Simulation summary

formula & system & method & remark & result \\
\hline
inward diffusion of O at the Cu(111) surface & the most weakly bound atom of an adsorbed layer of 5.9 O atoms/nm² (3 per cell), with the others left on the surface, from its most stable site up to 2.15 Å deep to that 2.15 to 4.3 Å deep & RPBE on rescaled rev-vdW-DF2 geometries & not checked against measurements; a host atom moved far off its site; the saddle leads to a state with another adatom moved & overall energy barrier without zero-point correction 0.91 eV \\
β-Si3N4(0001) with 6.0 NH2 and 6.0 NH per nm² & reaction N-H* + Ni(iPr-amd)2 → N-Ni(iPr-amd)* + HiPr-amd (first ligand exchange; iPr-amd = N,N'-diisopropylacetamidinato), 1.50 nm² cell & ωB97M-V//r2SCAN+rVV10 & r2SCAN+rVV10 missed its lab check on barriers; a higher saddle may lie on the way; a spin crossing wasn't calculated; the path ends above the lowest product, and the step's own rise may be far lower & overall kinetic barrier for reaction and desorption (largest cumulative climb between any state and a later one) 1.80 eV \\
hydroxylated α-cristobalite SiO2(101) with 4.9 single silanols per nm² & reaction O-Ru(C5H5)* + N2H4 → O-Ru(NHNH2)* + CpH (co-reactant's ligand exchange; following O-H* + RuCp2 → O-Ru(C5H5)* + CpH; the grafted Ru is bonded to one O and one OH of the surface), surface supercell of 1.63 nm² & rev-vdW-DF2//r2SCAN+rVV10 & r2SCAN+rVV10 missed its lab check on barriers; a spin crossing wasn't calculated; the path ends above the lowest product, and the step's own rise may be far lower & overall kinetic barrier for reaction and desorption (largest cumulative climb between any state and a later one) 4.04 eV \\
N diffusion toward the bulk at the Ru(10-10) surface & weakest-bound atom of a 10.1 atoms/nm² N adlayer (7 per supercell), from its preferred adsorption site to its preferred subsurface site in the top 2.15 Å, others still adsorbed & r2SCAN+rVV10 on rescaled rev-vdW-DF2 geometries & not checked against measurements; metastable, as a structure with two adatoms bonded lies lower; the saddle leads to a state with another adatom moved & overall energy barrier without zero-point correction 0.95 eV \\
outward H migration at the Al-terminated (110) surface of TiAl in its γ phase & indices of the four-atom cell, 1.5 H atoms/nm², from its most stable site 2.15 to 5 Å deep to that up to 2.15 Å deep & RPBE on rescaled rev-vdW-DF2 geometries & not checked against measurements & overall energy barrier without zero-point correction 0.52 eV \\
diffusion of subsurface Cl toward the Ni/Si-terminated NiSi(111) surface & axes b < a < c, 1.3 Cl atoms/nm², from its most stable site 2.15 to 4.3 Å deep to that on the surface & r2SCAN+rVV10 on rescaled rev-vdW-DF2 geometries & not checked against measurements; a whole plane shifted sideways, so it may depend on the slab's size; metastable, as a structure with a displaced host atom lies over 1 eV lower; the saddle leads to a state with a displaced host atom & overall energy barrier without zero-point correction 0.02 eV \\
hydroxylated monoclinic-phase HfO2 (-111), OH site density 2.3 per nm² terminal plus 2.3 per nm² bridging & reaction O-H* + O-Hf(OtBu)3* → (O)2Hf(OtBu)2* + tBuOH (later ligand exchange; following O-H* + Hf(OtBu)4 → O-Hf(OtBu)3* + tBuOH; the grafted Hf is bonded to two O of the surface), surface supercell of 1.31 nm² & ωB97M-V//r2SCAN+rVV10 & r2SCAN+rVV10 missed its lab check on barriers; a higher saddle may lie on the way; a lower path may exist; may be largely strain; other bonds change too; the saddle may be that of another motion & overall kinetic barrier for reaction and desorption (largest cumulative climb between any state and a later one) 2.27 eV \\
YF3(010) & ligand transfer F* + HCl → Cl* + HF, which hands Cl to a top Y atom (originally bonded to 8 F), cell area 1.66 nm² & HSE06-D3(BJ)//r2SCAN+rVV10 & r2SCAN+rVV10 missed its lab check on barriers; a lower path may exist; a more strongly bound state lies off this path & overall barrier height with desorption, max(Ej − Ei) for state j after state i 0.49 eV \\
fluorine diffusion from below toward the θ-CuAl2(001) surface with Al termination & 1.4 at./nm² of F, subsurface-to-surface migration between the most stable sites, starting depth up to 2.15 Å & rev-vdW-DF2 & not checked against measurements & overall energy barrier without zero-point correction 0.75 eV; ZPE correction to the activation energy -0.03 eV; pre-exponential factor at 300 °C 9.6e+12 s⁻¹ \\
diffusion of F toward the bulk at the Al/Co-terminated CoAl(110) surface & the most weakly bound atom of an adsorbed layer of 10.3 F atoms/nm² (7 per cell), with the others left on the surface, from its most stable site on the surface to that 2.15 to 4.3 Å deep & RPBE on rescaled rev-vdW-DF2 geometries & not checked against measurements; magnetic, but relaxed without spin; metastable, as a structure with another adatom moved lies lower; the saddle leads to a state with another adatom moved & overall energy barrier without zero-point correction 4.01 eV \\
diffusion of S toward the bulk at the Si/Ti-terminated Ti5Si3(0001) surface & 2.1 × 10¹⁴ S atoms/cm², migration from the most favorable site no deeper than 2.15 Å to the most favorable one 2.15–4.3 Å deep & BEEF-vdW on rescaled rev-vdW-DF2 geometries & not checked against measurements & overall energy barrier without zero-point correction 3.55 eV \\
C diffusion into the Al-terminated Al3Ti(110) surface & C coverage 1.4 atoms/nm², from the most stable surface site to the most stable subsurface site up to 2.15 Å deep & r2SCAN+rVV10 on rescaled rev-vdW-DF2 geometries & not checked against measurements & overall energy barrier without zero-point correction 0.57 eV \\
hydroxylated TiO2 (anatase) (001), 4.7 terminal OH/nm^2 & reaction O-H* + O-Ti(OMe)3* → (O)2Ti(OMe)2* + MeOH (later ligand exchange; following O-H* + Ti(OMe)4 → O-Ti(OMe)3* + MeOH; the grafted Ti is bonded to one O and one OH of the surface), surface supercell of 1.28 nm² & ωB97M-V//r2SCAN+rVV10 & r2SCAN+rVV10 missed its lab check on barriers; may be largely strain; other bonds change too & overall kinetic barrier for reaction and desorption (largest cumulative climb between any state and a later one) 1.14 eV \\
5-fold site on the ScF3(100) surface & ligand transfer F* + SiHCl(CH3)2 → Cl* + SiHF(CH3)2, which hands Cl to a top Sc atom (originally bonded to 5 F), cell area 1.62 nm² & rev-vdW-DF2//r2SCAN+rVV10 & r2SCAN+rVV10 missed its lab check on barriers; a lower path may exist; a more strongly bound state lies off this path & overall barrier height with desorption, max(Ej − Ei) for state j after state i 0.72 eV \\
inward diffusion of F at the Mo(111) surface & the most weakly bound atom of an adsorbed layer of 9.7 F atoms/nm² (5 per cell), with the others left on the surface, from its most stable site up to 2.15 Å deep to that 2.15 to 4.3 Å deep & RPBE on rescaled rev-vdW-DF2 geometries & not checked against measurements; metastable, as a structure with another adatom moved lies lower & overall energy barrier without zero-point correction 0.38 eV \\
Ge(110), with one H on each top Ge atom & etch step (*Ge)(*GeH)2GeH + F(g) → (*Ge)(*GeH)2Ge• + HF(g) (F• taking H), 1.36 nm² cell & HSE06-D3(BJ)//r2SCAN+rVV10 with a ωB97M-V cluster correction & r2SCAN+rVV10 missed its lab check on barriers; a lower path may exist; no saddle was found; semilocal DFT tends to lower or remove radicals' barriers & overall barrier height with desorption, max(Ej − Ei) for state j after state i 0.14 eV \\